First-principles data

monoclinic Ca2MgN2 (C2/m, No. 12) (-0.5% biaxial strain in the (001) plane) was studied in r2SCANh, where its calculated smallest direct gap equals 1.266 eV.
Experimentally, Ti2AlN (P63/mmc) has a band gap of 0 eV (MAX phase, a metal, no gap). H-phase Ti2AlN was studied in hybrid DFT (HSE06), where its calculated electronic band gap equals 0.00 eV.
Within SOGGA, hexagonal Y3RhGa3Si2 (P-62m, No. 189) is found to have a mean atomic volume of 18.4 Å³ per atom.
trigonal Ba2PI (P-3m1, No. 164) was studied in DFT (r2SCAN), where its formation energy from the elements equals -1.73 eV atom⁻¹.
ZrMoN2 (P-6m2) was studied in PET-OMAD-S (machine-learned potential) (remark: without LO-TO splitting), where its ω_max(Γ) equals 592 cm-1.
Within DFT (PBEsol), rhombohedral LiScTe2 (R-3m, No. 166) (remark: without LO-TO splitting) is found to have an ω_max(Γ) of 267 cm-1.
triclinic Na2AsPS4 (P1, No. 1) (+1% uniaxial strain along [001]) was studied in PET-MAD-S 1.6 (machine-learned potential), where its mean atomic volume equals 23.6 Å³ per atom.
trigonal TiMoSi3C5 (P3m1, No. 156) (+2% biaxial strain in the (0001) plane, other dimensions held) was studied in DFT (r2SCAN), where its mean NN distance equals 1.942 Å, its minimum first-shell coordination distance d_min of C equals 1.900 Å and its longest C–X distance (X = first-shell neighbor) equals 2.132 Å.
tetragonal BaMgZrSe4 (P4/nbm, No. 125) was studied in optB88-vdW, where its calculated electronic band gap equals 2.34 eV.
Within MACE-MPA-0 (machine-learned potential), cubic CdSc3N (Pm-3m, No. 221) is found to have a lowest zone-center optical phonon frequency (negative if imaginary) of 141.3 cm-1.
Within DFT (PBEsol), MnRh2Ga (Fm-3m) (+0.75% uniaxial strain along [001]) (remark: without LO-TO splitting) is found to have an ω_max(Γ) of 241 cm-1.
Mg2Ge4TeS2Se3 (Cm) was studied in TM (remark: doubtful: it includes the strain energy of another functional's geometry), where its formation energy from the elements equals -0.51 eV atom⁻¹.
monoclinic CsAlTe2 (C2, No. 5) was studied in DFT (PBEsol), where its mean atomic volume equals 45.7 Å³ per atom.
trigonal IrRuCu2Al4 (P3m1, No. 156) was studied in AM05, where its D(E) averaged from about 0.2 eV below to about 0.2 eV above E_F equals 0.451 states/eV per atom.
monoclinic Sn4PbGeSi2 (Cm, No. 8) was studied in optB86b-vdW (remark: doubtful: it includes the strain energy of another functional's geometry), where its ΔH_mix relative to Sn2GeSi (C2/m) and Sn2PbSi (C2/m) equals 7.565 meV per atom.
Within DFT (LDA), tetragonal TiSiO4 (I-4, No. 82) (remark: doubtful) is found to have an average electron effective mass of 3.34 m_0.
Cd3Hg2Se5 (I-4m2) was studied in Stillinger-Weber (force field), where its mean atomic volume equals 27.9 Å³ per atom.
orthorhombic LuScTe2BrCl (Pmm2, No. 25) (+1.5% biaxial strain in the (001) plane) was studied in rVV10 (remark: without LO-TO splitting), where its ω_max(Γ) equals 252 cm-1.
orthorhombic ordered Cd0.5Hg0.25Zn0.25Se0.5S0.5 (Pmm2, No. 25) was studied in hybrid DFT (HSE06), where its mean atomic volume equals 25.8 Å³ per atom.
Experiment gives unstrained CuGaSe2 (chalcopyrite, I-42d) a band gap of 1.68 eV (300 K). Within hybrid DFT (HSE06), chalcopyrite CuGaSe2 (I-42d) (+1.6% uniaxial strain along [100]) is found to have a calculated smallest direct gap of 1.335 eV, a total energy per atom referenced to zero strain of 0.951 meV per atom and a σ_uniaxial (tensile > 0) of 0.871 GPa.
Pb3SnS4 (C2/m) was studied in DFT (r2SCAN), where its calculated electronic band gap equals 0.34 eV.
RhCd2Zn3 (P4/mmm) was studied in PET-OMat-S (machine-learned potential), where its mean atomic volume equals 17.0 Å³ per atom.
Within DFT (PBEsol), rhombohedral Sc4Zn3Al (R-3m, No. 166) is found to have an elastic stiffness constant C33 of 191.4 GPa, an elastic stiffness constant C44 of 43.01 GPa, a Poisson's ratio ν_H in the Hill approximation of 0.254, a longitudinal wave speed c_L in a polycrystal of 5.685 km s⁻¹, an aggregate shear-wave velocity V_S of 3.265 km s⁻¹ and a Debye temperature from elastic wave velocities of 410.4 K.
tetragonal Rh3Mg2In (P4/mmm, No. 123) was studied in rev-vdW-DF2, where its D(E) averaged from about 0.2 eV below to about 0.2 eV above E_F equals 0.441 states/eV per atom.